Simulation summary

Task: estimate the HSE06+D3(BJ) result for PbZnBr2I2 (space group C2/m).
Answer: bulk modulus B_0 21 GPa

Task: estimate the PBEsol result for BaSr3Ag4Sb4 (space group C2/m).
Answer: bulk modulus B_0 48 GPa